Simulation summary

Compound & Symmetry & Case & Method & Remark & Result \\
\hline
HF-mediated Ge–F bond scission of [GeF₄-F]⁻ by water in aqueous medium & - & associative attack at 1 molar etchant, with 3 more water molecules included explicitly & PBE0-D3(BJ)/SMD//B3LYP-D4 & this method missed its lab check; the change with temperature is unreliable & log10 of the reaction rate per bond in 1/s from the Eyring equation at 80 °C with 1 M etchant 2.9 \\
an As vacancy near the interface of Al2O3 on As-terminated In0.5Ga0.5As(001) & - & 3.8 Å into the In0.5Ga0.5As from interface 1, the upper As-terminated (001) face of In0.5Ga0.5As against Al2O3, at a site bonded to 2 Ga + 2 In & TASK & one site in one model; a metastable level in HSE06; includes a wider rearrangement of the stack; the same calculation in HSE06 missed its lab check & thermodynamic charge-state transition energy (+1/0) from the valence band top of In₀.₅Ga₀.₅As 0.41 eV \\
hydroxylated α-Al₂O₃(0001) surface with 15.3 bridging OH groups per nm² & - & V atom (in C6H14O3V; bonded to 3 O, and to O of the surface) of the adsorbed product of the step O-H* + VO(OiPr)3 → O-VO(OiPr)2* + iPrOH, coverage 0.73 × 10¹⁴ cm⁻² & r²SCAN ΔSCF on r²SCAN+rVV10 geometries & not checked against measurements; the product may have lower forms; less sure for a transition metal in a compound & initial-state part of the V 2p3/2 shift (relative to V bonded to 4 O in gaseous VO(OiPr)3) -0.03 eV \\
amorphous In-Ga mixed oxide with a molar In-to-Ga ratio of 1:5 & - & O atom (bonded to 4 Ga; 3.86 Å from the defect) at interstitial H (charge -1; as a hydroxyl; nearest metals Ga at 2.2 Å, In at 2.6 Å, Ga at 2.8 Å, Ga at 2.8 Å and Ga at 3.1 Å) & DFT-r2SCAN & such values missed their lab check; a learned potential made the glass; metals trap two of the electrons, and in HSE06 such forms are almost never as stable as charge +1; includes a lasting rearrangement of the glass & electric quadrupole coupling constant C_Q of the O-17 nucleus -2.43 MHz; quadrupolar asymmetry parameter ηQ 0.81 \\
fcc Cu Σ13 (510)[001] symmetric tilt grain boundary containing Si & - & solute on the Cu site 2.2 Å away from the interface plane, boundary area of 0.98 nm² per solute atom & DFT-r2SCAN & this method missed its lab check & dopant or impurity segregation energy, bulk Cu substitutional site as zero (negative if trapped) -0.08 eV \\
Pd_1 on Zr(0001) & - & - & DFT-PBEsol & the same calculation in r2SCAN+rVV10 missed its lab check on metal adatoms & adsorption energy referenced to the isolated gas-phase atom (negative if bound) -5.388 eV \\
CH3CH2CH2N(CH3)CH3 adsorbed on Al/Cu-terminated θ-CuAl2(101) & - & - & r²SCAN+rVV10//rev-vdW-DF2 & the same calculation in rev-vdW-DF2 missed its lab check on binding energies & Gibbs adsorption energy within the harmonic approximation at 200 °C and 10 Pa 0.00 eV; Gibbs adsorption energy within the harmonic approximation at 300 °C and 10 Pa 0.27 eV; Gibbs adsorption energy within the harmonic approximation at 400 °C and 10 Pa 0.53 eV \\
W_5 on H-terminated α-cristobalite SiO₂(101) (Si-H density 4.9 nm⁻²) & - & - & r²SCAN+rVV10 & this method missed its lab check; reactions weren't searched for, so a lower one may exist & energy of a surface-bond-breaking form relative to the ground-state intact form -3.45 eV \\
cubic yttria & - & defect pair of the hydrogen interstitial and a substitutional silicon impurity at the yttrium site (Hᵢ–Si_Y), charge state +2, C1 symmetry & HSE06 at r²SCAN's lattice & - & d(H–O) at the defect 0.983 angstrom; H···O distance from the defect H atom to the nearest acceptor it points toward 1.753 angstrom; mean separation of the defect's silicon atom from 4 neighbouring oxygen atoms 1.683 angstrom \\
amorphous In-Zn mixed oxide with a molar In-to-Zn ratio of 1:5 & - & H atom (of a hydroxyl; nearest O at 0.993 and 1.67 Å; its O has Zn at 1.97 Å (which has 4 O), Zn at 2.09 Å (4 O), Zn at 2.22 Å (5 O)) at interstitial H (charge +1; as a hydroxyl; nearest metals Zn at 2.3 Å, Zn at 2.4 Å, Zn at 2.5 Å, Zn at 2.5 Å and Zn at 2.8 Å) & DFT-r2SCAN & such values missed their lab check, which had only other elements; a learned potential made the glass & ²H NMR quadrupolar coupling parameter C_Q 0.208 MHz; quadrupolar asymmetry parameter ηQ 0.06 \\
Ir in place of one Al atom 2.1 Å below the Al/Co-terminated CoAl(110) surface & - & - & BEEF-vdW on rescaled rev-vdW-DF2 geometries & the same calculation in rev-vdW-DF2 missed its lab check on pure metals; magnetic, but relaxed without spin & substitution energy E_sub (Ir on the Al site, elemental solid reference states) 1.97 eV; seg. energy (ref. like site at depth 4.1 Å, negative favors this site) -0.33 eV \\
wurtzite Al₀.₆₇Sc₀.₃₃N(0001) thin-film capacitor with its top and bottom Pt(111) electrodes shorted together & - & 8 cation planes thick, ordered alloy with zigzag chains of the rarer cation, fcc Pt strained to fit the film, abrupt single-domain model, with Ta in place of the metal of the electrode's first plane at its top interface, at the bottom electrode & RPBE on r²SCAN+rVV10 geometries & the same calculation in r2SCAN+rVV10 missed its lab check; an electrode reconstructed; includes any change in the interface's bonding & change in electron Schottky barrier height on polarization reversal (P away from minus toward the electrode) -0.38 eV \\
TiN & Fm-3m & A step (close-packed, with a square microfacet) on the Ti-ended (111) surface, unreconstructed, one layer high, from the vicinal (112) surface with terraces 6.9 Å wide, second lowest-energy edge termination in PBEsol at midway chemical potentials, whose least coordinated atom is Ti with 3 neighbours, with 0.33 more N atoms per period than the crystal and its terraces would have & r²SCAN+rVV10 on rescaled PBEsol geometries & run without spin, though a magnetic state lies lower; such dipoles came out smaller than the few measured ones & electric dipole moment of one repeat length of step (positive for work function change ΔΦ < 0) 0.487 D \\
HfZrO4 & Pc & Mg on Hf's site next to W on Hf's site, polar orthorhombic phase, Hf and Zr in alternate (001) planes, charge -1, spin 1/2, about C1 symmetry, nucleus: O with 1 W at 1.92 Å and 2 Zr at 2.11 to 2.19 Å, 1.92 Å from the atom with the most spin & DFT-HSE06 & - & smallest-magnitude principal value of the ¹⁷O hyperfine tensor 5.64 MHz; intermediate-magnitude principal value of the ¹⁷O hyperfine tensor -5.80 MHz; ¹⁷O HFC principal value Aii (greatest in magnitude) 8.68 MHz; core correction A1c to the ¹⁷O Fermi-contact hyperfine coupling 0.14 MHz \\
bare Pd(111) slab & - & surface Pd atom (bonded to 9 Pd, and to C of the adsorbate; 0.1 Å above the adsorbate-free surface's top heavy atom; one of 5 alike) beside reacted W(CO)6 (split into C5O5W (on Pd) and CO (on Pd)), coverage 0.95 × 10¹⁴ cm⁻² & PBEsol ΔSCF on r²SCAN+rVV10 geometries & its lab check passed, but had no case like this; other products may be lower & Pd 3d5/2 core-level binding energy (CLBE, Fermi-level reference, aligned to one measured peak) 335.42 eV; Pd 3d5/2 core-level shift with respect to the substrate line 0.34 eV \\
adsorbate-free Al(111) surface & - & ordered monolayer of the sulfonic acid C12H26O3S (R-SO3H → RSO3* + ½ H2, R = dodecyl), packing density 3.63 molecules/nm², 1 per supercell & rev-vdW-DF2 & this kind of calculation missed its lab check & SAM thickness (uncoated surface's top atom to molecules' top atom, H atoms excluded) 13.5 angstrom \\
rhodium metal (Rh) & Fm-3m & magnesium atoms randomly occupying rhodium lattice sites, c = 2.9/100 per lattice site & r²SCAN on PBEsol geometries & - & Fermi-level DOS per atom 1.1 states/(eV atom) \\
amorphous Ga-Zn mixed oxide with a molar Ga-to-Zn ratio of 5:1 & - & O atom (bonded to 3 Ga; 2.88 Å from the defect) at interstitial H (charge +1; as a hydroxyl; nearest metals Ga at 2.3 Å, Ga at 2.4 Å, Ga at 2.5 Å, Ga at 2.6 Å and Ga at 3.4 Å) & DFT-r2SCAN & not checked against measurements; a learned potential made the glass; includes a lasting rearrangement of the glass; without the cell's charged background, about 0.2 eV higher per unit of positive charge; with the core hole its sign may differ & initial-state O 1s core-level binding energy shift relative to the O average in the defect-free film 0.22 eV; initial-state ΔBE(O 1s) vs. the same atom without the defect -0.03 eV \\
Re & P63/mmc & Pt migration by the vacancy mechanism, on Re's site, paired with a vacancy of Re & optB86b-vdW on r²SCAN geometries & the same calculation in r2SCAN missed its lab check on differences between solutes & activation energy of diffusion with equilibrium vacancies 5.37 eV; diffusion activation energy at constant vacancy concentration 2.03 eV \\
h-BN-like AlN with 6.25% Hf and 2.08% compensating vacancies on the cation sublattice, constrained to be planar & - & Al₄₄Hf₃N₄₈ SQS supercell, one configuration, coherent with wurtzite (0001) at +1% biaxial strain & HSE06 on r²SCAN+rVV10 geometries & this method missed its lab check & calculated energy gap (counting any defect levels) 3.9 eV \\
4H-SiC(0001) with each surface Si atom singly terminated by hydrogen & - & band of the bend of SiH bonded to three C (10 modes per cell) at the reacting site before the step Si-H* + Hf(NMe2)4 → Si-Hf(NMe2)3* + HNMe2, 1.0 nm² supercell & rev-vdW-DF2 & not checked against measurements & infrared intensity I⊥ (per cell, field perpendicular to the surface plane) 0.0 km/mol \\
unterminated amorphous InGaZnO₄ & - & recoil ejection of O from the surface, O launched straight out along the surface normal, 1×O-Zn + 2×O-Ga bonds, 0.90 Å under the highest atom, A = 1.16 nm², T = 0 K & r²SCAN+rVV10 on r²SCAN geometries & not checked against measurements; a learned potential made the glass & frozen-geometry removal energy E_rem of neutral O 7.41 eV \\
interstitial oxygen in amorphous indium zinc oxide (In:Zn = 1:3) & - & site hosting a peroxo group at defect charge 0, one O having Zn neighbors at 1.98 and 2.00 Å, its partner Zn at 1.99 Å and In at 2.14 Å & HSE06 (relaxed in HSE06) & a learned potential made the glass; not checked against measurements, and a related check on crystals missed; one site in one model; includes a lasting rearrangement of the glass & effective U of the defect -1.02 eV \\
HfSiO4 & I41/amd & Mn on Hf's site, charge +1, spin 2, about Cs symmetry, nucleus: Si with 4 O at 1.59 to 1.64 Å, 2.64 Å from the atom with the most spin & DFT-HSE06 & the ground state is unsure; the isotropic part lacks core polarization & ²⁹Si A-tensor principal component of least magnitude -3.28 MHz; ²⁹Si principal hyperfine coupling constant (intermediate in magnitude) -3.67 MHz; largest-magnitude principal component of A(²⁹Si) -5.94 MHz \\
atomic I adsorbed on Si-terminated CoSi2(111) precovered with 3.6 CO per nm² & - & 1.12 nm² cell & r²SCAN+rVV10//rev-vdW-DF2 & the same calculation in rev-vdW-DF2 missed its lab check on clean surfaces & adsorption energy ΔE_ads (exothermic negative) -2.43 eV; adsorption energy penalty vs. the clean surface (positive = weaker binding) 0.20 eV \\
gallium vacancy near the interface of HfO₂ with the (0001) surface of GaN & - & interface 1: Ga-polar GaN(0001) against HfO₂, site 3.5 Å into GaN with 4 N neighbours & TASK & one site in one model; a broken-symmetry spin state; the same calculation in HSE06 missed its lab check & U_eff = E(q+1) + E(q−1) − 2E(q) at q = -1 0.59 eV \\
adsorbate-free Ir(111) surface & - & ordered monolayer of the thiol C12H23F3S (R-SH → RS* + ½ H2, R = 12,12,12-trifluorododecyl), packing density 3.14 molecules/nm², 1 per supercell & r²SCAN+rVV10 on rev-vdW-DF2 geometries & this kind of calculation missed its lab check; such changes were mostly too negative & ΔΦ -0.64 eV \\
zinc-blende InP & F-43m & interstitial Cr, in the lowest form on its migration path & DFT-r2SCAN & this method missed its lab check & one third of the trace of the isotropic elastic dipole tensor, Tr(P)/3, in the +1 charge state with the Fermi energy at the valence-band edge (positive if the defect expands the lattice) 4.8 eV \\
amorphous In-Zn mixed oxide with a molar In-to-Zn ratio of 5:1 & - & In atom (neighbours O at 2.18, 2.20, 2.22, 2.26 and 2.32 Å; H at 1.78 Å; nearest metal In at 3.08 Å; 1.78 Å from the defect) at interstitial H (charge -1; as H on metal; nearest metals In at 1.8 Å, In at 2.3 Å, In at 2.5 Å, In at 3.1 Å and In at 3.1 Å) & HSE06 ΔSCF on r²SCAN geometries & not checked against measurements; a learned potential made the glass; usually not the lowest form at this charge; includes a lasting rearrangement of the glass; without the cell's charged background, about 0.2 eV higher per unit of positive charge & ΔBE(In 3d) relative to the In mean in the defect-free film 0.07 eV \\
monoclinic zirconium dioxide & P2₁/c & defect pair of a substitutional lanthanum impurity at the zirconium site and a substitutional germanium impurity at the zirconium site (LaZr–GeZr), net charge -1 e & DFT-r2SCAN & - & Bader charge on a single O atom at 0.9 Å from the defect centre -1.32 e; Bader charge on a single O atom at 2.0 Å from the defect centre -1.31 e; Bader charge on a single O atom at 2.3 Å from the defect centre -1.31 e; Bader charge on a single O atom at 2.6 Å from the defect centre -1.35 e; average net Bader charge of 2 zirconium atoms at a distance of 3.0 Å from the defect centre 2.66 e; Bader charge on a single O atom at 3.0 Å from the defect centre -1.35 e \\
gas-phase insertion reaction of SiHCl with WO₂Cl₂ giving WO₂(SiHCl₂)Cl & - & - & r²SCAN-D4//ωB97X-D3(BJ) & the same calculation in ωB97M-V missed its lab check on transition metals' reaction enthalpies & heat of reaction ΔH at 298 K -170.0 kJ/mol \\
amorphous MgAl2O4 & - & one Kr atom, at one cell's lowest site, centred 2.12 Å from the nearest atom of the undisturbed glass, closest contact Kr to O 2.61 Å, at rest & r²SCAN+rVV10 & a learned potential made the glass; bonds of the glass change & highest harmonic eigenfrequency of the guest with the glass immobilised 200 cm^-1; harmonic wavenumber ν̃ of the 2nd highest guest mode in a rigid glass matrix 120 cm^-1; rigid-host harmonic frequency ω of guest mode 3 (in descending order of frequency) 70 cm^-1 \\